DFT (PBEsol) predicts that Ba6NaCd2In3 (No. 71) has a mean nearest-neighbour (NN) distance of sodium for a coordination number of 8 of 3.735 Å.